Q: What does RPBE//r2SCAN+rVV10 give for the reaction Al* + 3 F* + H(Me2amd)(g) → Al vacancy + AlF2(Me2amd)(g) + HF(g) (Me2amd = N,N'-dimethylacetamidinate) at a top Al atom (originally bonded to 2 O and 2 F) on amorphous Al<sub>2</sub>O<sub>3</sub> surface with an F coverage of 7.2 nm⁻² (1.11 nm² cell) (remark: r2SCAN+rVV10 missed its lab check on which materials etch; one patch of a glass that a learned potential made; the surface is metastable, as it has a lower form)?
A: The overall reaction energy per atom removed is 1.50 eV.